Calculated properties

With harmonic transition-state theory on r²SCAN+rVV10//rev-vdW-DF2, we obtain for the cleavage reaction N2H4(a) → 2 NH2(a) on the CH2CHCH2-covered Rh(211) facet (2.8 CH2CHCH2 per square nanometre) (1.07 nm² cell) (remark: the same calculation in rev-vdW-DF2 missed its lab check on clean surfaces' barriers; the slab's lower magnetic state isn't used) a base-10 logarithm of the forward reaction rate constant in s⁻¹ at 200 °C of 7.8, a base-10 logarithm of the forward reaction rate constant in s⁻¹ at 300 °C of 8.7, a base-10 logarithm of the forward reaction rate constant in s⁻¹ at 400 °C of 9.4 and a log10 of the reverse rate coefficient in s⁻¹ per surface site at 300 °C, for unit coverages of the reacting species of -7.5.
Calculations on the reaction Ni(iPr-amd)2* → Ni(CH3CH(CH3)NC(CH3)NC(CH3)CH3)(iPr-amd)* + H* on Al/Ni-terminated NiAl(110) precovered with 8.5 H per nm² (1.64 nm² cell, iPr-amd: N,N'-diisopropylacetamidinate) with harmonic transition-state theory on optB88-vdW//rev-vdW-DF2 (remark: the same calculation in rev-vdW-DF2 missed its lab check on clean surfaces' barriers; the barrier may be far too high, as the path may not begin at the reactant's lowest pose; the surface itself rearranges; may be too fast, as any rise to the separated fragments isn't counted) yield a base-10 logarithm of the forward reaction rate constant in s⁻¹ at 200 °C of 6.4, a base-10 logarithm of the forward reaction rate constant in s⁻¹ at 300 °C of 7.7 and a base-10 logarithm of the forward reaction rate constant in s⁻¹ at 400 °C of 8.6.
With harmonic transition-state theory on optB88-vdW//rev-vdW-DF2, we obtain for the surface step Ir(CF3C(O)CC(CF3)O)(CO)2* → Ir(CO)2* + CF3C(O)CC(CF3)O* on the Ir(100) surface (remark: the same calculation in rev-vdW-DF2 missed its lab check on barriers) a base-10 logarithm of the forward reaction rate constant in s⁻¹ at 200 °C of 11.2, a base-10 logarithm of the forward reaction rate constant in s⁻¹ at 300 °C of 11.5, a base-10 logarithm of the forward reaction rate constant in s⁻¹ at 400 °C of 11.8 and a log10 of the reverse rate coefficient in s⁻¹ per surface site at 300 °C, for unit coverages of the reacting species of 6.8.
Calculations on *Ru(CO)4 → *Ru(CO)3 + *CO on Ru(0001) (CO precoverage 7.9 nm⁻²) (1.02 nm² cell) with harmonic transition-state theory on RPBE//rev-vdW-DF2 (remark: a ligand is bound by another atom than usual; only an estimate, as no saddle converged; may be too fast, as any rise to the separated fragments isn't counted) yield a base-10 logarithm of the forward reaction rate constant in s⁻¹ at 200 °C of 9.5, a base-10 logarithm of the forward reaction rate constant in s⁻¹ at 300 °C of 10.0 and a base-10 logarithm of the forward reaction rate constant in s⁻¹ at 400 °C of 10.4.
With harmonic transition-state theory on rev-vdW-DF2, we obtain for Al(C2H5)F2* dissociation to Al(C2H5)F* + F* on the (110) face of Al-terminated D0₂₃ (ZrAl3-type) ZrAl3 (remark: this method missed its lab check on barriers) a base-10 logarithm of the forward reaction rate constant in s⁻¹ at 200 °C of 8.3, a base-10 logarithm of the forward reaction rate constant in s⁻¹ at 300 °C of 9.2, a base-10 logarithm of the forward reaction rate constant in s⁻¹ at 400 °C of 9.8, a log10 of the reverse rate coefficient in s⁻¹ per surface site at 300 °C, for unit coverages of the reacting species of 10.9 and a log10 of the reactive uptake coefficient per gas-surface collision at T = 300 °C of 0.0.